Computed values

harmonic transition-state theory on r2SCAN+rVV10//rev-vdW-DF2 predicts that SiCl<sub>2</sub>I(a) → SiCl<sub>2</sub>(a) + I(a) on the Si-terminated (112) face of the tetragonal polymorph of MoSi<sub>2</sub> (remark: the same calculation in rev-vdW-DF2 missed its lab check on barriers) has a log10 k<sub>fwd</sub> (s⁻¹) at 200 °C of 10.3, a log10 k<sub>fwd</sub> (s⁻¹) at 300 °C of 10.7, a log10 k<sub>fwd</sub> (s⁻¹) at 400 °C of 10.9 and a log10 of the backward rate constant in site⁻¹ s⁻¹ at 300 °C and unit coverages of 6.8.
HSE06 ΔSCF on r2SCAN+rVV10 geometries gives a surface O atom (bonded to H and 2 Al, and to Hf of the adsorbate; donating 2 H bonds to O; level with the adsorbate-free surface's top heavy atom) beside the adsorbed product of the step O-Hf(NEtMe)3* + H2O → O-Hf(NEtMe)2(OH)* + HNEtMe (earlier: Hf(NEtMe)4 binds at O-H and loses NEtMe as HNEtMe) on hydroxylated α-Al<sub>2</sub>O<sub>3</sub>(0001) surface with 15.3 bridging OH groups per nm² (adsorbed at an areal density of 0.73/nm²) (remark: its lab check passed, but had no case like this; the product may have lower forms) an O 1s binding energy (referenced to the vacuum level of the adsorbate-free surface, calibrated to one measured line) of 535.61 eV and an O 1s binding energy shift relative to the substrate peak of 1.46 eV.
r2SCAN+rVV10//rev-vdW-DF2 gives the dissociation of Al(acac)I* into Al(acac)* and I* on Al/Ni-terminated NiAl(110) (acac: acetylacetonate) (remark: this method puts whole depositions too far uphill) a reaction energy at infinite separation of the adsorbed species of -0.08 eV.
r2SCAN-D4//ωB97X-D3(BJ) predicts that the electron-induced dipolar dissociation of gaseous GeH<sub>2</sub>F<sub>2</sub> into F⁻ and GeH<sub>2</sub>F⁺ (remark: not checked against measurements) has a thermodynamic threshold (T = 0 K) of 10.54 eV.
LAK on r2SCAN geometries gives an O atom (bonded to 2 In and 1 Ga at 1.85 to 2.15 Å) (the higher in coupling of 2 such) in amorphous InGaO_x (In/Ga = 1/1) (undefected host, quenched structure no. 4) (remark: such values missed their lab check; a learned potential made the glass) an oxygen-17 quadrupolar coupling C_Q of 4.91 MHz.
DFT-r2SCAN gives V_O in amorphous In-Ga-Zn-O (In:Ga:Zn = 5:1:6 at. ratio) (realization no. 2 of the 162-atom cell, electron chemical potential at the CBM, atomic reference ½O<sub>2</sub>) (remark: a learned potential made the glass; not checked against measurements) an E<sub>form</sub> (q = 0, most stable site) of 2.42 eV.
scalar-relativistic MP2 gives an isolated pair of neutral Ca and In atoms (lowest electronic state found, relative to the separate atoms) (remark: not checked against measurements) an interaction potential at an internuclear distance of 1.3 Å of 49.73 eV, an interaction potential at an internuclear distance of 1.4 Å of 34.81 eV, an interaction potential at an internuclear distance of 1.5 Å of 24.56 eV, an interaction potential at an internuclear distance of 1.6 Å of 17.48 eV, an interaction potential at an internuclear distance of 1.8 Å of 9.020 eV and an interaction potential at an internuclear distance of 2 Å of 4.626 eV.
harmonic transition-state theory on rev-vdW-DF2 predicts that the bond-breaking step MoOCl<sub>4</sub>* → MoOCl<sub>3</sub>* + Cl* on oxygen-precovered molybdenum (110), 5.3 O nm⁻² (supercell area of 1.12 nm²) (remark: this method missed its lab check on clean surfaces' barriers; the layer rearranges into a higher form than its reference, and a lower one may exist) has a log10 of the unblocked reaction probability per gas-surface encounter at 300 °C (no blocking by the layer) of 0.0.